DFT (PBEsol) gives the (11-20) surface of Zn2STe [R3m] (6.1 Å film) a conduction band minimum below the vacuum level of 3.79 eV.
DFT-LDA predicts that the (11-20) facet of Al1 Ga1 N1 P1 [P3m1, No. 156] (7.1 Å film) has a conduction band minimum below the vacuum level of 4.63 eV.
PBE+D3(BJ) predicts that an ultrathin sheet of WMoSe4 (tungsten molybdenum selenide) [Pmmn, No. 59] (1 layer) has a conduction band minimum below the vacuum level of 3.65 eV.
DFT (PBEsol) predicts that the (11-20) surface of TlNaF2 [R-3m] (5.2 Å film) has a conduction band minimum below the vacuum level of 2.39 eV.
RPBE gives the (11-20) facet of MgZnSe2 (magnesium zinc selenide) [R3m, No. 160] (4.1 Å film) a conduction band minimum below the vacuum level of 3.16 eV.
DFT (PBE) predicts that the (111) facet of antifluorite Mg2Sn [Fm-3m, No. 225] (15.7 Å film) has a conduction band minimum below the vacuum level of 3.19 eV.
DFT-LDA gives the (001) surface of perovskite MgGeO3 [Pnma] (5.0 Å film) a conduction band minimum below the vacuum level of 4.25 eV.
DFT-LDA predicts that an ultrathin sheet of Hf2 S3 Se1 [Cm, No. 8] (1 layer) (remark: doubtful) has a conduction band minimum below the vacuum level of 5.44 eV.
hybrid DFT (HSE06) gives the (001) facet of F1 Li4 N1 [I41/a, No. 88] (4.9 Å film) a conduction band minimum below the vacuum level of 1.50 eV.
HSEsol predicts that the (001) facet of alpha-cristobalite SiO2 (7.1 Å film) has a conduction band minimum below the vacuum level of 4.15 eV. In the lab, SiO2 (phase not stated) shows an electron affinity of 0.9 eV.
DFT (PBE) predicts that the (11-20) facet of InGaAl2N4 (indium gallium aluminum nitride) [P3m1, No. 156] (4.8 Å film) has a conduction band minimum below the vacuum level of 4.22 eV.
r²SCAN+D3(BJ) predicts that an ultrathin sheet of monoclinic GeP [C2/m, No. 12] (2 layers) has a conduction band minimum below the vacuum level of 4.05 eV.